Simulation summary

With HSE06-D3(BJ)//r2SCAN+rVV10, we obtain for the reaction [C4H10O3Si]H* + HfCp(NMe2)3 → [C4H10O3Si]Hf(C5H5)(NMe2)2* + HNMe2 (HfCp(NMe2)3 = (cyclopentadienyl)tris(dimethylamido)hafnium) at a full inhibitor layer of butyltrihydroxysilane (bound by Si(nBu)(OH)3 + OH* → SiC4H11O3* + H2O; 4.2 per nm²), less one molecule per cell, on amorphous HfO2 with 6.7 OH per nm² (1.19 nm² cell) (remark: not checked against measurements; one patch of a glass that a learned potential made; the reference layer relaxed to a lower form) an E(adsorbed products) − E(separated reactants) of -1.18 eV.
With rev-vdW-DF2, we obtain for the reaction Me-amd* + H2O2* → HMe-amd* + OOH* on Ir(111) (HMe-amd: N,N'-dimethylacetamidine, Me-amd: N,N'-dimethylacetamidinate) a length of the breaking O-H bond in the transition state of 1.22 Å, a r(N···H) of the newly forming bond in the transition structure of 1.29 Å, a rigid-slab imaginary frequency at the first-order saddle point, given as a positive number of 757 1/cm, a net Bader charge on the adsorbate in the activated complex of -0.25 e and a ΔE_ZPE‡ for the forward reaction of -0.10 eV.
Calculations on Si migration by the interstitial mechanism in Ta [P42/mnm] with RPBE on r2SCAN geometries (remark: the same calculation in r2SCAN missed its lab check) yield a highest saddle-point energy relative to the substitutional solute of 3.40 eV.
With optB88-vdW//rev-vdW-DF2, we obtain for the reaction SiH3CH2CHCH2* → CH2CHCH2* + SiH3* on Si-terminated IrSi(011) (axes b < a < c) (remark: the same calculation in rev-vdW-DF2 missed its lab check; it probably has a faster way to split) a TS energy vs. gas-phase reactant of 0.23 eV.
Calculations on an In atom (with a share of the trapped electrons; neighbours O at 2.08, 2.16 and 2.19 Å; H at 2.24 Å; nearest metal Zn at 2.56 Å; 1.97 Å from the defect) at an O vacancy holding one H (charge -1; as H on metal; the missing O was bonded to 2 In and 2 Zn; nearest metals Zn at 1.8 Å, In at 2.0 Å, Zn at 2.3 Å, In at 2.7 Å and In at 3.7 Å) in amorphous phase of In-Ga-Zn-O with 5:1:6 cation stoichiometry with HSE06 on r2SCAN geometries (remark: such values missed their lab check, which had only other elements; a learned potential made the glass; it may ionize in a larger cell; metals trap two of the electrons, and in HSE06 such forms are almost never as stable as charge +1) yield a ¹¹⁵In nuclear quadrupole coupling constant (C_Q) of 272 MHz and an EFG asymmetry parameter η of 0.85.
With PBEsol + Landauer transport, we obtain for P at the symmetric (112̄4)[11̄00] tilt GB in Ru (hcp) (interstitial site, solute coverage 1.55 atoms/nm²) (remark: the same calculation in r2SCAN missed its lab check on pure metals' clean boundaries; may not be converged) a solute-induced increase in specific grain boundary resistance of -0.070 fΩ m², a Sharvin-corrected specific resistance of 0.671 fΩ m², a ⟨R⟩, average electron reflection probability of 54.1 % and a Landauer–Büttiker conductance per unit area of 0.8055 ×10¹⁵ S/m².
With r2SCAN+rVV10, we obtain for a free-standing (0001)-cut membrane of corundum-structured Al₂O₃ (R3̄c) comprising 8 cationic layers (clean surfaces, biaxial strain ε = -2%, indices of the 4.8 × 4.8 × 13.0 Å bulk cell) (remark: not checked against measurements) an effective coordination number (ECN) in cation layer 1 from the surface, top and bottom averaged of 4.4, an effective coordination number (ECN) in cation layer 2 from the surface, top and bottom averaged of 5.9, an effective coordination number (ECN) in cation layer 3 from the surface, top and bottom averaged of 5.8 and an effective coordination number (ECN) in cation layer 4 from the surface, top and bottom averaged of 5.8.
With HSE06 on r2SCAN geometries, we obtain for a Zn atom (bonded to 4 O; 3.02 Å from the defect) at interstitial H (charge -1; as H on metal; nearest metals Ga at 1.5 Å, Ga at 2.3 Å, Zn at 2.5 Å, Zn at 3.0 Å and Ga at 3.1 Å) in amorphous phase of In-Ga-Zn-O with 1:1:4 cation stoichiometry (remark: such values missed their lab check; a learned potential made the glass; usually not the lowest form at this charge) a ⁶⁷Zn C_Q of 24.4 MHz.
With HSE06 on r2SCAN geometries, we obtain for an In atom (neighbours O at 2.02, 2.03, 2.14, 2.26 and 2.61 Å; nearest metal Ga at 3.16 Å; 4.32 Å from the defect) at an O vacancy (charge +1; the missing O was bonded to 3 Ga; nearest metals Ga at 1.8 Å, Ga at 2.0 Å, Ga at 2.4 Å, Ga at 2.8 Å and Zn at 3.4 Å) in a-InGaZnO₄ obtained at a quenching rate of 3 K ps⁻¹ (remark: a learned potential made the glass; this form is never the stable one in HSE06) a spin-up minus spin-down s-electron count in the atomic PAW sphere of -0.001 electrons, a p-projected spin density integrated over the atomic PAW sphere of -0.001 electrons and a spin-up minus spin-down d occupation in the atom's PAW sphere of 0.000 electrons.
Calculations on an In atom (neighbours O at 2.04, 2.11, 2.15, 2.15 and 2.17 Å; nearest metal Zn at 3.12 Å; 2.61 Å from the defect) at an O vacancy (charge +1; the missing O was bonded to 3 In and 1 Ga; nearest metals In at 2.4 Å, In at 2.4 Å, In at 2.6 Å, Ga at 2.9 Å and Zn at 3.1 Å) in amorphous phase of In-Ga-Zn-O with 1:2:1 cation stoichiometry with HSE06 on r2SCAN geometries (remark: not checked against measurements; a learned potential made the glass; it may ionize in a larger cell; this method's Ga and In couplings were 30 to 70% too small in two measured radicals; the isotropic part lacks core polarization; this form is never the stable one in HSE06) yield a ¹¹⁵In isotropic hyperfine coupling constant of 102 MHz, a principal ¹¹⁵In hyperfine coupling constant of least magnitude of 100 MHz, a principal ¹¹⁵In hyperfine coupling constant of intermediate magnitude of 102 MHz and a ¹¹⁵In hyperfine coupling tensor principal component (largest in magnitude) of 103 MHz.
With r2SCAN-D4//ωB97X-D3(BJ), we obtain for the abstraction reaction SiH₃N(CH₃)₂ + Cl → SiH₂N(CH₃)₂ + HCl in the gas phase a heat of reaction ΔH at 298 K of -75.4 kJ/mol.
Calculations on rutile-type TiO₂ with 1 Al on the Ti sublattice and 1 Cl on the O sublattice per 16-formula-unit cell (lowest-energy configuration in the search, zero-stress geometry, symmetry Cm, a ≤ b along the parent rutile axes) with PBEsol on r2SCAN+rVV10 geometries (remark: not checked against measurements; the rutile cell can't hold a distortion that may lower it) yield a mean O Born charge Z* parallel to a of -2.85 e, a mean Born charge of oxygen in the b direction of -2.85 e, a mean Born effective charge Z*cc of O of -3.58 e, a mean Cl Born charge Z* parallel to a of -1.19 e, a mean Born charge of chlorine in the b direction of -1.19 e and a mean Born effective charge Z*cc of Cl of -1.47 e.
With DD-PBE0 on HSE06 geometries, we obtain for Cu at the Si position (Cu(Si)) in 4H-SiC (4H polytype, charge -1, spin 1, on the hexagonal site of Si, about C3v symmetry, nucleus: Si with 4 C at 1.82 to 1.90 Å, 3.04 Å from the atom with the most spin, mean of 3 alike) (remark: not fully relaxed; the isotropic part lacks core polarization) a ²⁹Si isotropic hyperfine coupling constant of -4.66 MHz and a b(²⁹Si) (A∥ = a + 2b) of -0.83 MHz.
With scalar-relativistic CCSD(T), we obtain for an isolated pair of neutral Na and Lu atoms (lowest electronic state found, spin-unrestricted) (remark: unlike r2SCAN's) an excess of α over β electrons at an interatomic distance of 0.8 Å of 2, an excess of α over β electrons at an interatomic distance of 0.9 Å of 2, an excess of α over β electrons at an interatomic distance of 1 Å of 2, an excess of α over β electrons at an interatomic distance of 1.1 Å of 2, an excess of α over β electrons at an interatomic distance of 1.2 Å of 2 and an excess of α over β electrons at an interatomic distance of 1.3 Å of 2.
With harmonic transition-state theory on r2SCAN+rVV10//rev-vdW-DF2, we obtain for the decomposition of Mo(PF₃)₅* to Mo(PF₃)₄* + PF₃* on the Si-terminated (101̄1) facet of hexagonal-phase MoSi₂ (remark: the same calculation in rev-vdW-DF2 missed its lab check on barriers) a log10(kf/s⁻¹) at 200 °C of 4.9, a log10(kf/s⁻¹) at 300 °C of 6.5, a log10(kf/s⁻¹) at 400 °C of 7.6 and a base-10 logarithm of the per-site reverse rate constant in s⁻¹ at 300 °C and unit coverages of -0.6.
With transition-state theory on rev-vdW-DF2//r2SCAN+rVV10, we obtain for the reaction O-H* + Zr(NMe2)4 → O-Zr(NMe2)3* + HNMe2 (Zr(NMe2)4 = tetrakis(dimethylamido)zirconium) on methylated a-SiO₂ representing SiOCH, with surface densities of 2.8 nm⁻² for Si-CH₃ and 1.4 nm⁻² for OH (10 Pa gas pressure, 1.45 nm² cell) (remark: not checked against measurements; an upper limit; one patch of a glass that a learned potential made; the slab may have a lower form) a −kB d ln k_des/d(1/T) of the gaseous product at 250 °C of 0.51 eV and a log10 of the rate coefficient for desorption of the gaseous product in s⁻¹ at 250 °C of 12.6.
With r2SCAN+rVV10//rev-vdW-DF2, we obtain for Ti(N(CH3)2)Cl2 adsorbed on Si-terminated C54-TiSi2(111) precovered with 17.6 Si per nm² (1.36 nm² cell) (remark: the same calculation in rev-vdW-DF2 missed its lab check on clean surfaces; the surface itself rearranges; the layer rearranges into a lower form than its reference; the layer has a lower arrangement that the search missed; the search may have missed a lower arrangement of the layer) a ΔE_form, energy zero set by solid Ti and CH₄, NH₃, HCl and H₂ gases of -2.98 eV and a change in adsorption energy relative to the clean surface (positive = weaker binding) of -0.29 eV.
With scalar-relativistic ωB97M-V, we obtain for the Cl–Au pair (neutral atoms, isolated) (head-on approach along the lowest potential curve found, at the stated c.m. energy) (remark: not checked against measurements) a distance of closest approach at 1000 eV of 0.609 Å and a distance of closest approach at 3000 eV of 0.428 Å.
With PBE0-D3(BJ)/SMD//B3LYP-D4 with no outer waters, we obtain for the aqueous conversion of [As(C2H4NO2)(OH)5]⁻ (octahedral, singlet, ligand bound by 1 amine N) to [AsO2(C2H4NO2)(OH)]⁻ (tetrahedral, singlet, ligand bound by 1 amine N) (balanced by liquid water; ligand, in any protonation state: glycinate) (remark: not checked against measurements) a standard Gibbs energy change (ΔG°, 25 °C) of -10.2 kJ/mol.
With rev-vdW-DF2 on r2SCAN+rVV10 geometries, we obtain for one Ar atom in a-SiBCN (8 at.% H, Si₂₈B₂₄N₅₄C₈H₁₀ supercell) (remark: not checked against measurements; the glass is a bond-switching model; in some cells counted from a lower form of the glass) a median percolation barrier for diffusion through 5 glass cells, each measured from its deepest site of 1.90 eV.
With r2SCAN+rVV10, we obtain for the reaction MgCl2* + TMEDA(g) → MgCl2(TMEDA)* (TMEDA = tetramethylethylenediamine) at a top Mg atom (originally bonded to 5 O) on bare (100) facet of MgO (1.41 nm² surface cell) (remark: not checked against measurements; a state may be metastable) a ligand uptake energy (negative = exothermic) of -1.01 eV.
Calculations on CHNH adsorbed on Si-terminated MnP-type RhSi(011) (axes b < a < c) with rev-vdW-DF2 yield a shortest C-Rh distance (adsorbate C, surface Rh) of 2.00 Å, a shortest N-Si distance (adsorbate N, surface Si) of 1.84 Å, a length of the C–H bond in the adsorbed state of 1.10 Å, a length of the C–N bond in the adsorbed state of 1.32 Å and a length of the N–H bond in the adsorbed state of 1.02 Å.
With DFT-r2SCAN, we obtain for an O atom (bonded to 3 Ga; 3.17 Å from the defect) at an O vacancy (charge 0; the missing O was bonded to 3 Ga; nearest metals Ga at 1.5 Å, Ga at 1.8 Å, Ga at 2.1 Å, Ga at 3.2 Å and Ga at 3.5 Å) in amorphous indium-gallium oxide (1:5 In:Ga) (remark: not checked against measurements; a learned potential made the glass; with the core hole its sign may differ) an initial-state O 1s core-level binding energy shift relative to the O average in the defect-free film of -0.06 eV and an initial-state O 1s core-level binding energy shift relative to the same atom in the defect-free structure of -0.05 eV.
Calculations on the tetragonal polymorph of HfO₂ (P42/nmc) with 3.12% of its cation sites taken by In and 3.12% by Ta (stress-free, Hf₃₀InTaO₆₄ SQS supercell, one configuration) with r2SCAN+rVV10 yield a V per cation of 33.09 Å^3.
With transition-state theory on r2SCAN+rVV10, we obtain for the reaction HfCp(NMe2)3 → C11H22HfN3* + H* (by C-H scission; HfCp(NMe2)3 = (cyclopentadienyl)tris(dimethylamido)hafnium) at a full inhibitor layer of butanethiol (bound by BuSH → C4H9S* + ½ H2; 6.1 per nm²) on clean (111) facet of Cu (10 Pa gas pressure, 1.48 nm² cell) (remark: not checked against measurements; a surface atom is drawn up, over an unknown barrier; from a constrained structure, not a true saddle; the final products' energy is unknown; with estimated vibrations) a log10 of the net rate per site in s⁻¹ at 150 °C, ignoring competing reactions of -49.5, a log10 of the net rate per site in s⁻¹ at 250 °C, ignoring competing reactions of -40.6 and a log10 of the net rate per site in s⁻¹ at 350 °C, ignoring competing reactions of -34.5.
With HSE06-D3(BJ)//r2SCAN+rVV10, we obtain for the reaction Cl* + H* → HCl(g) (recombinative desorption) at two bonded surface atoms (Ge-Cl and Ge-H) on otherwise H-terminated Ge(110) (1.36 nm² surface cell) (remark: not checked against measurements) an energy of reaction to the separated products of 2.13 eV, an energy of reaction to the adsorbed products (desorption not included) of 1.81 eV and an energy required to desorb the gaseous product of 0.32 eV.
With DFT-r2SCAN, we obtain for an In atom (bonded to 7 O; to 6 O without the defect; 2.88 Å from the defect) at interstitial H (charge -1; as a hydroxyl; nearest metals In at 2.4 Å, In at 2.5 Å, In at 2.8 Å, In at 2.9 Å and In at 2.9 Å) in amorphous phase of In-Ga-Zn-O with 4:1:1 cation stoichiometry (remark: not checked against measurements; a learned potential made the glass; it may ionize in a larger cell; metals trap two of the electrons, and in HSE06 such forms are almost never as stable as charge +1; includes a lasting rearrangement of the glass; without the cell's charged background, about 0.2 eV higher per unit of positive charge; with the core hole its sign may differ) an initial-state In 1s core-level binding energy shift relative to the In average in the defect-free film of 0.00 eV and an initial-state In 1s core-level binding energy shift relative to the same atom in the defect-free structure of 0.34 eV.
Calculations on the reaction HexSH → C6H13S* + H* (by C-H scission; HexSH = hexanethiol) on clean (110) facet of W (1.13 nm² supercell) with RPBE//r2SCAN+rVV10 (remark: r2SCAN+rVV10 missed its lab check on barriers) yield an activation barrier relative to the adsorbed state of 1.01 eV and a ΔE‡ relative to the separated reactants of 0.34 eV.
Calculations on Cr in an interstitial position (Crᵢ) in B₄C [Cm, monoclinic] with G₀W₀@r2SCAN + r2SCAN relaxation energies (remark: a lower state may be missing; less sure for a partly filled d or f shell; the host's gap may be too narrow; not converged with the cell's size; not checked against measurements) yield a charge-state transition level (+/0) referenced to the VBM of 1.66 eV, a charge-state transition level (0/-) referenced to the VBM of 3.02 eV and a charge-state transition level (-/2-) referenced to the VBM of 3.34 eV.
Calculations on Zr substituting for Al at the Σ9 (221)[1-10] symmetric tilt grain boundary in CsCl-type NiAl (zirconium at an areal density of one atom per 0.25 nm² of interface, tensile loading normal to the interface at 0 K, no transverse strain allowed, 56-site bicrystal with a minimum width of 4.0 Å and interfaces 14 Å apart) with RPBE (remark: not checked against measurements; a lower structure of the boundary may exist; too small to tell from the scatter between runs) yield an ideal tensile strength change Δσ_max/σ_max(clean GB) of 1.1 %.
Calculations on the gas-phase dissociative ionization e⁻ + GeHCl2 → GeCl2⁺ + H + 2 e⁻ with CCSD(T)//ωB97X-D3(BJ) (remark: not checked against measurements) yield a thermodynamic energy threshold E_thr at 0 K of 11.45 eV.
With PBEsol on rescaled r2SCAN geometries, we obtain for an unsupported (110) film with a thickness of 0.75 nm, made of CoSi₂ [Fm3̄m, cubic] (thickness: 4 atomic layers, top-side adsorbate: ordered Cl at 5 atoms/nm², temperature: 300 K, transport direction: [11̄0]) (remark: not checked against measurements) a ballistic conductance per unit width G/W of 5.02 G₀/nm, a Sharvin conductance per unit cross section GSh/A of 0.518 ×10¹⁵ S/m², a per-area ballistic conductance ratio (G/A)/(G/A)_bulk of 0.644, a σ/σ_bulk (same constant τ) of 0.357 and a ballistic conductance relative to the clean film along the same crystal direction of 0.687.